Calculated properties

compound & symmetry & system & functional & remark & result \\
\hline
SiI$_4$ on am-Al$_2$O$_3$ with a surface OH concentration of 7.2×10¹⁴ cm⁻² & - & adsorbed without dissociation, 0.90/nm² & r2SCAN+rVV10 & one small patch, and a learned potential made the glass; the surface is metastable, as it has a lower form; at best metastable, as a reacted form is lower in r2SCAN+rVV10 & E$_{def}$(surface) 0.58 eV; adsorbate preparation energy 1.15 eV; interaction energy of the deformed adsorbate and surface -2.55 eV; adsorption energy contribution from nonlocal vdW correlation -0.55 eV; change in zero-point energy upon adsorption 0.01 eV; highest harmonic wavenumber of the adsorbate 381 cm-1 \\
amorphous Si$_3$N$_4$ surface with 4.3 NH$_2$ nm⁻² and 4.3 NH nm⁻² & - & HfCl4 adsorbed on a full inhibitor layer of pivalic acid (bound by tBuCOOH + NH2* → C5H9O2* + NH3; 3.4 per nm²), less one molecule per cell,, cell footprint 1.16 nm² & transition-state theory on ωB97M-V//r2SCAN+rVV10 & not checked against measurements; one patch of a glass that a learned potential made; the slab has a lower form; with estimated vibrations & Arrhenius activation energy E$_a$,des for desorption of the intact molecule, T = 250 °C 1.71 eV; log10 k$_{des}$ (k$_{des}$ in s⁻¹) for desorption of the intact molecule at 150 °C -1.6; log10 k$_{des}$ (k$_{des}$ in s⁻¹) for desorption of the intact molecule at 250 °C 2.3; log10 k$_{des}$ (k$_{des}$ in s⁻¹) for desorption of the intact molecule at 350 °C 5.0 \\
c-BN & - & O$_{\mathrm{N}}$ center, charge 0, spin 1/2, about Td symmetry, nucleus: B with 3 N at 1.53 Å and 1 O at 1.65 Å, with the most spin, mean of 4 alike & HSE06 hybrid DFT & this charge is never the stable one; may not be the lowest state of this charge; not fully relaxed; the cell is far too small for this state; in a test radical the isotropic part was over 25% off the all-electron value & principal ¹¹B hyperfine coupling constant of smallest magnitude 0.85 MHz; middle ¹¹B hyperfine tensor eigenvalue (ordered by magnitude) 0.85 MHz; ¹¹B principal hyperfine component A$_{zz}$ (largest in magnitude) 9.09 MHz; core-polarization contribution to the ¹¹B isotropic hyperfine coupling constant -4.25 MHz \\
Mo(110)/amorphous Al$_2$O$_3$/Mo(110) with an excess of 6.2 O atoms nm⁻² & - & added N atom (bonded to 1 Al at 1.87 Å and 3 Mo at 2.01 to 2.11 Å; 1.3 Å outside the electrode's outer plane) at interstitial N (1.3 Å outside the electrode's outer plane) in a stack & r2SCAN ΔSCF & atoms' shifts narrowly missed their lab check; one small model of the interface; the stack has a lower, rebuilt form; includes a wider rearrangement of the stack; the oxide's binding energies are probably too high & XPS binding energy of N 1s with respect to the Fermi level, calibrated to a single experimental line 396.46 eV \\
Si & No. 227 & periodically ordered alloy containing 1 As_Si per 16 Si lattice sites, F-43m Si$_{15}$As cell, zero net charge, (111)[11-2] shear deformation with all other strains free to relax & r2SCAN meta-GGA & - & energy increase ΔE relative to the unsheared crystal at 38.5% shear strain 275.2 meV atom⁻¹; energy increase ΔE relative to the unsheared crystal at 42% shear strain 314.6 meV atom⁻¹; energy increase ΔE relative to the unsheared crystal at 45.5% shear strain 355.0 meV atom⁻¹; energy increase ΔE relative to the unsheared crystal at 49% shear strain 392.9 meV atom⁻¹ \\
amorphous form of InGaZnO$_4$ & - & In atom (bonded to 6 O at 2.05 to 2.37 Å), undefected host, quenched structure no. 7 & LAK on r2SCAN geometries & such values missed their lab check, which had only other elements; a learned potential made the glass & quadrupole coupling constant C_Q of ¹¹⁵In -210 MHz \\
OH-terminated SiO$_2$(101) (α-cristobalite, single silanols, 4.9 OH nm⁻²) & - & etch step (*O)3Si(OH) + H2O(g) + NH3(g) → (*O)2Si(OH)2 + *OH + NH3(g) (H2O breaking the Si-O back bond, with NH3 as the proton's relay), computational cell spanning 1.63 nm² in the surface plane & r2SCAN+rVV10 & this method missed its lab check on barriers & intrinsic activation barrier (referenced to the adsorbed reactants) 1.02 eV; E$_{TS}$ (relative to separated reactants) -0.34 eV; reverse activation energy relative to the adsorbed products 0.26 eV \\
Ir & No. 225 & under uniaxial compression along [110], all other stress components relaxed & r2SCAN meta-GGA & past the first instability in r2SCAN & minimum phonon frequency over q-points commensurate with a small supercell at a compressive strain of 12% (excluding acoustic modes at Γ, imaginary given as negative) -1.81 THz; minimum phonon frequency over q-points commensurate with a small supercell at a compressive strain of 17.4% (excluding acoustic modes at Γ, imaginary given as negative) -5.44 THz \\